At the HISS level, the v_C–v_C complex in 4H-SiC (P63mc) (on two quasi-cubic C lattice sites, total spin moment 0 μB in the 0 charge state and 1 μB in the -1 charge state) shows a ΔQ (0/-1) of 1.72 amu^½ Å and a maximum ionic displacement between the 0 and -1 charge states of 0.19 angstrom.

At the DD-r²SCAN level, the As_Si–H_i complex in quartz (SiO2) (P3221) (spin-polarized, total moment 0 μB at charge state 0 and 1 μB at charge state -1) (remark: it has rearranged away from the named sites; one charge is never the lowest (negative U)) shows a ΔQ (0/-1) of 8.91 amu^½ Å and a maximum ionic displacement between the 0 and -1 charge states of 1.10 angstrom.

According to DD-r²SCAN, a Co_Hf center in baddeleyite-type HfO2 (total spin moment of 3 μB in the +2 charge state and 2 μB in the +1 charge state, with a metastable structure in the +1 charge state) (remark: the same atoms are lower as another defect; the spin is unsure) has a ΔQ (+2/+1) of 3.51 amu^½ Å and a maximum ionic displacement between the +2 and +1 charge states of 0.16 angstrom.

According to r2SCAN, a P_O center in α-Al2O3 (total spin moment of 0 μB in the +3 charge state and 1 μB in the +2 charge state, with a metastable structure in the +3 charge state) (remark: it has rearranged away from the named sites; one charge is never the lowest (negative U)) has a ΔQ (+3/+2) of 3.50 amu^½ Å and a maximum ionic displacement between the +3 and +2 charge states of 0.46 angstrom.

According to HISS, a H_i center in β-Si3N4 (total spin moment of 1 μB in the 0 charge state and 0 μB in the -1 charge state, with a metastable structure in the 0 charge state) (remark: one charge is never the lowest (negative U)) has a ΔQ (0/-1) of 1.67 amu^½ Å and a maximum ionic displacement between the 0 and -1 charge states of 0.32 angstrom.

At the HSE06 level, Au on Si's site in diamond cubic Si (Fd-3m) (net spin 2 μB at charge +1 and 1 μB at charge 0) (remark: the spin is unsure) shows a ΔQ (+1/0) of 2.03 amu^½ Å and a maximum ionic displacement between the +1 and 0 charge states of 0.11 angstrom.

At the r2SCAN level, a Ge_N center in AlN (spin-polarized, total moment 2 μB at charge state +3 and 3 μB at charge state +2) (remark: one charge is never the lowest (negative U)) shows a ΔQ (+3/+2) of 5.58 amu^½ Å and a maximum ionic displacement between the +3 and +2 charge states of 0.59 angstrom.

According to HSE06, an N vacancy near the Si3N4/polar-Al0.25Ga0.75N interfaces (4.0 Å inside the a-Si3N4 layer, measured from interface 2 with the N-face (000-1) of Al0.25Ga0.75N, site bonded to 3 Si atoms) (remark: one site in one model; a metastable level; not converged with the cell's size; this method missed its lab check; includes rebonding) has a ΔQ (+3/+2) of 10.5 amu^½ Å.

At the r2SCAN level, the v_Ga–v_N complex in GaN (spin-polarized, total moment 1 μB at charge state +3 and 2 μB at charge state +2) (remark: the spin is unsure; may be a broken-symmetry spin state; one charge would lose its carrier to a band) shows a ΔQ (+3/+2) of 1.40 amu^½ Å and a maximum ionic displacement between the +3 and +2 charge states of 0.12 angstrom.

At the HSE06 level, V_N near the SiO2/GaN(1-100) interface (1.8 Å inside the GaN layer from interface no. 2, 4-fold Ga coordination) (remark: one site in one model; one charge is only metastable; the defect moves or rebonds away from this site; this method missed its lab check; includes rebonding) shows a ΔQ (+1/-1) of 15.2 amu^½ Å.

At the HSE06 level, an O vacancy near the interface of amorphous Al2O3 on bixbyite In2O3(001) (2.4 Å into the bixbyite In2O3 from interface 1, at a site bonded to 4 In) (remark: one site in one model; one charge is only metastable; this method missed its lab check; includes rebonding) shows a ΔQ (+2/0) of 11.5 amu^½ Å.

According to HISS, Ni on Ga's site in zinc-blende GaAs (F-43m) (net spin 2 μB at charge -1 and 1 μB at charge -2) has a ΔQ (-1/-2) of 2.08 amu^½ Å and a maximum ionic displacement between the -1 and -2 charge states of 0.12 angstrom.

At the DD-r²SCAN level, Si on Zr's site in monoclinic ZrO2 (P21/c) (net spin 0 μB at charge 0 and 1 μB at charge -1, in a metastable form at charge 0) shows a ΔQ (0/-1) of 5.67 amu^½ Å and a maximum ionic displacement between the 0 and -1 charge states of 0.56 angstrom.

According to HSE06, an interstitial H atom near the interface of an Al2O3 layer on Si(001) (6.4 Å into the amorphous Al2O3 from interface 2, the lower (001) face of Si against Al2O3, bonded to 1 O at charge +1, bonded to 2 Al at charge -1) (remark: one site in one model; this method missed its lab check; includes rebonding) has a ΔQ (+1/-1) of 7.2 amu^½ Å.

At the DD-r²SCAN level, the v_O–H_i complex in beta-Ga2O3 (C2/m) (3-fold Ga-coordinated O site, mean distance 1.91 Å, total magnetic moment 0 μB for q = +3 and 1 μB for q = +2, metastable configuration for q = +3) (remark: it has rearranged away from the named sites; one charge is never the lowest (negative U); the pair isn't bound at some charges) shows a ΔQ (+3/+2) of 6.99 amu^½ Å and a maximum ionic displacement between the +3 and +2 charge states of 0.74 angstrom.

At the r2SCAN level, a W_Ga center in GaP (spin-polarized, total moment 2 μB at charge state +1 and 1 μB at charge state 0) shows a ΔQ (+1/0) of 0.97 amu^½ Å and a maximum ionic displacement between the +1 and 0 charge states of 0.03 angstrom.

At the HSE06 level, O vacancy in the vicinity of the a-InGa3Zn2O8/a-Al2O3 interface (a-InGa3Zn2O8 side, 0.8 Å from interface 2, local coordination 1 Al + 2 Ga) (remark: one site in one model; one charge is only metastable; the glass itself may hold the carrier; a lower structure may be missing; this method missed its lab check; includes rebonding) shows a ΔQ (+2/0) of 15.3 amu^½ Å.

According to HISS, a v_Si center in zircon-type HfSiO4 (spin-polarized, total moment 3 μB at charge state +1 and 2 μB at charge state 0) (remark: the same atoms are lower as another defect; the spin is unsure) has a ΔQ (+1/0) of 3.52 amu^½ Å and a maximum ionic displacement between the +1 and 0 charge states of 0.18 angstrom.

At the HSE06 level, Co on Al's site in zinc-blende AlAs (F-43m) (net spin 2 μB at charge 0 and 3 μB at charge -1) shows a ΔQ (0/-1) of 1.46 amu^½ Å and a maximum ionic displacement between the 0 and -1 charge states of 0.07 angstrom.

At the HSE06 level, Au on Ga's site in InGaZnO4 (P2/m) (with its cations ordered, net spin 1 μB at charge +1 and 0 μB at charge 0) shows a ΔQ (+1/0) of 2.52 amu^½ Å and a maximum ionic displacement between the +1 and 0 charge states of 0.19 angstrom.

According to HISS, Mo on C's site in C (Fd-3m) (net spin 1 μB at charge +1 and 2 μB at charge 0) has a ΔQ (+1/0) of 0.37 amu^½ Å and a maximum ionic displacement between the +1 and 0 charge states of 0.03 angstrom.

According to HSE06, an O vacancy near the interface of Al2O3 on 4H-SiC(0001) (0.5 Å into the amorphous Al2O3 from interface 2, the C face, (000-1), of 4H-SiC against Al2O3, at a site bonded to 1 Al + 1 C) (remark: one site in one model; a metastable level; includes a wider rearrangement of the stack; the carrier is trapped on other atoms nearby; not converged with the cell's size; this method missed its lab check; includes rebonding) has a ΔQ (0/-1) of 13.0 amu^½ Å.

At the HSE06 level, near-interfacial H_i defect in an a-HfO2/a-In2O3 stack (z = 1.7 Å into a-In2O3 (z = 0 at interface 2), nearest bonded atoms 1 O at q = +1 and 2 In at q = -1) (remark: one site in one model; one charge is only metastable; this method missed its lab check; includes rebonding) shows a ΔQ (+1/-1) of 11.1 amu^½ Å.

According to r2SCAN, a v_Ge center in Ge (spin-polarized, total moment 0 μB at charge state 0 and 1 μB at charge state -1) (remark: the spin is unsure; depends on the cell's size) has a ΔQ (0/-1) of 1.64 amu^½ Å and a maximum ionic displacement between the 0 and -1 charge states of 0.06 angstrom.